{"compound": "C4H12N2O8P2Zn2", "space_group": "P-1, #2", "method": "r2SCAN+rVV10", "elastic constant C24 [GPa]": 2.4, "elastic constant C25 [GPa]": 5.1, "elastic constant C26 [GPa]": 12.7, "elastic constant C34 [GPa]": -9.1, "elastic constant C35 [GPa]": 3.6, "elastic constant C36 [GPa]": 6.8}
{"compound": "Sr6Co3ScO12", "space_group": "P1", "method": "hybrid DFT (HSE06)", "calculated minimum vertical gap between the valence and conduction bands [eV]": 2.83}